Within r²SCAN-D4//ωB97X-D3(BJ), the gas-phase dissociative ionization e⁻ + BMe2(OMe) → BMe(OMe) + CH3⁺ + 2 e⁻ (remark: not checked against measurements) is found to have an Eth (thermochemical, 0 K) of 14.18 eV. Within B2GP-PLYP-D3(BJ)//ωB97X-D3(BJ), Cl-atom loss on electron ionization of gaseous GeCl(OH)3 (products: Ge(OH)3⁺ + Cl + 2 e⁻) (remark: not checked against measurements) is found to have an Eth (thermochemical, 0 K) of 11.73 eV. Within ωB97M-V//ωB97X-D3(BJ), the gas-phase dissociative electron attachment e⁻ + Ga(NMe3) → Ga⁻ + NMe3 (remark: not checked against measurements; an atom's spin-orbit lowering may be too small) is found to have an Eth (thermochemical, 0 K) of 0.26 eV. Within r²SCAN-D4//ωB97X-D3(BJ), the gas-phase ion-pair formation e⁻ + SiMe2(OMe)2 → SiMe(OMe)2⁺ + CH3⁻ + e⁻ (remark: not checked against measurements) is found to have an Eth (thermochemical, 0 K) of 9.93 eV.